Simulation summary

Formula & System & Method & Remark & E_vac(modified) − E_vac(unmodified), each relative to the potential deep in the slab [eV] \\
\hline
a rearranged form of bare monoclinic ZrO2(001), after replacing 2.8 O per nm² by 2 Cl each & 1.07 nm² cell & r2SCAN+rVV10 & a rebuilt layer, which a real surface needn't reach & 0.29 \\
initially bare rutile GeO2(110) surface at HF coverage of 2.8 nm⁻² & 1.07 nm² surface cell & r2SCAN+rVV10 & sensitive to the slab's thickness & -0.22 \\
reconstructed, initially clean β-Si3N4(0001) surface with 4.0 adsorbed H atoms per nm² & 1.50 nm² surface cell & RPBE//r2SCAN+rVV10 & - & -0.95 \\
initially bare GaAs(110), after adsorbing 3.0 F per nm² & 1.35 nm² cell & RPBE//r2SCAN+rVV10 & a rebuilt layer, which a real surface needn't reach; r2SCAN+rVV10 missed its lab check on level shifts & 0.90 \\
initially bare α-Al2O3(0001), after replacing 5.1 O per nm² by S & 1.37 nm² surface cell & r2SCAN+rVV10 & a rebuilt layer, which a real surface needn't reach & 2.26 \\
initially bare anatase TiO2(001), after adsorbing 7.0 HCl per nm² & 1.28 nm² cell & rev-vdW-DF2//r2SCAN+rVV10 & a rebuilt layer, which a real surface needn't reach; the starting surface has a lower form & 0.77 \\
H-terminated Ge(100)-(2×1), one H per dimer atom, with 2.3 HF per nm² adsorbed & 1.28 nm² surface cell & rev-vdW-DF2//r2SCAN+rVV10 & a rebuilt layer, which a real surface needn't reach; r2SCAN+rVV10 missed its lab check on level shifts & 0.45 \\
AlN(0001) with 75% of the surface Al atoms terminated by OH and 25% by H2O, after adsorption of 6.0 HCl/nm² & 1.00 nm² surface cell & rev-vdW-DF2//r2SCAN+rVV10 & a rebuilt layer, which a real surface needn't reach; the polar slab has an unscreened field; the starting surface has a lower form & 1.20 \\
initially bare rutile SnO2(110), after adsorbing 7.0 HF per nm² & 1.29 nm² cell & HSE06//r2SCAN+rVV10 & sensitive to the slab's thickness & 0.48 \\
slab of GaN(0001) passivated with NH2 on ¾ of its uppermost Ga atoms and NH3 on the remaining ¼, after one-for-one replacement of NH2 by Br to a coverage of 5.7 Br/nm² & 1.05 nm² surface cell & RPBE//r2SCAN+rVV10 & a rebuilt layer, which a real surface needn't reach; the polar slab has an unscreened field & 1.74 \\
diamond(100)-(2×1), with one H on each dimer atom, after adsorbing 4.0 HF per nm² & 1.01 nm² cell & r2SCAN+rVV10 & a rebuilt layer, which a real surface needn't reach; this method missed its lab check on level shifts & 0.83 \\
HCl/SiO2(0001) (α-quartz, 2.8 molecules nm⁻² adsorbed on the clean siloxane-bridged surface) & 1.44 nm² surface cell & HSE06//r2SCAN+rVV10 & a rebuilt layer, which a real surface needn't reach & -0.23 \\
H-capped 4H-SiC(000-1) with 12.2 H per nm² swapped for F (one H on every top C before exchange) & 0.98 nm² surface cell & HSE06//r2SCAN+rVV10 & a rebuilt layer, which a real surface needn't reach; on the hexagonally stacked one of this polytype's two terraces; r2SCAN+rVV10 missed its lab check on level shifts & 4.55 \\
initially bare tetragonal SrTiO3(001), TiO2-ended, after replacing 2.5 O per nm² by 2 Br each & 1.21 nm² cell & HSE06//r2SCAN+rVV10 & a rebuilt layer, which a real surface needn't reach & 1.57 \\
bixbyite-type In2O3(111) with 6.8 HCl per nm² adsorbed on the clean surface & 1.78 nm² surface cell & r2SCAN+rVV10 & a rebuilt layer, which a real surface needn't reach & 1.59 \\
hydroxylated bixbyite Y2O3(111), with 3.1 bridging OH per nm², after replacing 1.0 OH per nm² by Br & 1.94 nm² cell & r2SCAN+rVV10 & - & 0.78 \\